crystal; case; theory; remark; monolayer thickness (top atom of the uncoated surface to top atom of the molecules, excluding H) [angstrom]
bare AlN(10-10) surface; ordered monolayer of the carboxylic acid C7H5F9O2 (R-COOH → RCOO* + H*, R = 1H,1H,2H,2H-perfluorohexyl, H* on a surface anion), molecular coverage 3.24 nm⁻², 1 per periodic cell; rev-vdW-DF2; this kind of calculation missed its lab check; 8.8